Computed values

Si(100)-(2×1), with one H on each dimer atom, etch step (*Si)2(*SiH)SiH + Br2(g) → (*Si)(*SiH)SiHBr + *SiBr (Br2 breaking the Si-Si back bond), 1.18 nm² cell by r2SCAN+rVV10 -> ZPE correction to E_ads before reaction 0 eV, difference in zero-point vibrational energy between the product and the separated reactants 0.03 eV